Simulation summary

PBE+D3(BJ) predicts that LiBiO₂ [P-6m2, no. 187] (remark: doubtful) has an electron effective mass of 2.01 mₑ.
r2SCAN predicts that HfSn₃O₈ [P-42m, no. 111] (remark: without LO-TO splitting) has a highest optical phonon frequency at Γ of 736 1/cm.
PBEsol gives WTeMoO₉ [P2/m, no. 10] a ρ of 5.149 g cm⁻³, a mean NN distance of 1.896 Å, an a of 7.341 Å, a unit-cell parameter b of 3.799 Å, a lattice constant c of 7.344 Å and a ∠(a, c) of the conventional cell of 119.7 °.
PBEsol gives LaSc₂RuO₆ [R3, no. 146] a theoretical band gap of 0.00 eV.